Within r²SCAN, Ba<sub>12</sub>Ag<sub>6</sub>Al (space group #204) is found to have a formation energy from the elements of -0.2 eV/atom.

Within r²SCAN, Ti<sub>2</sub>Pd<sub>2</sub>AlSb (space group #122) is found to have a second-order elastic constant C<sub>11</sub> of 188 GPa, a second-order elastic constant C<sub>12</sub> of 106 GPa, a second-order elastic constant C<sub>13</sub> of 103 GPa, a second-order elastic constant C<sub>33</sub> of 184 GPa, a second-order elastic constant C<sub>44</sub> of 68.3 GPa and a second-order elastic constant C<sub>66</sub> of 66.5 GPa.

Tl2Cd2UO6 (space group C2/m) was studied in HSE, where its computed direct band gap equals 2.80 eV, its computed band gap in the presence of spin-orbit coupling equals 2.61 eV and its computed minimum vertical band gap in the presence of SOC equals 2.68 eV.

Tl<sub>2</sub>AgAsSe<sub>4</sub> (space group #1) was studied in r2SCAN+rVV10, where its average Bader charge of Tl equals 0.54 e, its average Bader charge of Ag equals 0.27 e, its average Bader charge of As equals 0.57 e and its average Bader charge of Se equals -0.48 e.

Within r2SCAN+U, Rb<sub>2</sub>AgPu<sub>3</sub>O<sub>12</sub> (space group #166) is found to have a rubidium electric field gradient (V<sub>zz</sub>) of 1.31 ×10²¹ V/m², an electric field gradient asymmetry η at the rubidium nucleus of 0.00, a magnitude of C<sub>Q</sub>(Rb) of 4.23 MHz, a highest Rb NQR frequency of 2.11 MHz, a silver electric field gradient (V<sub>zz</sub>) of 6.63 ×10²¹ V/m² and an electric field gradient asymmetry η at the silver nucleus of 0.00.

LaRhGa<sub>2</sub> (space group #11) was studied in r²SCAN, where its Re(ε) at 633 nm equals -0.20 and its imaginary part of the relative permittivity at 633 nm equals 21.

Within r²SCAN, Fe<sub>4</sub>Rh (space group #87) is found to have a B<sub>0</sub> of 192 GPa.

CaAu<sub>4</sub>In (space group #65) was studied in r²SCAN, where its average Bader charge of Ca equals 1.40 e, its average Bader charge of Au equals -0.55 e and its average Bader charge of In equals 0.81 e.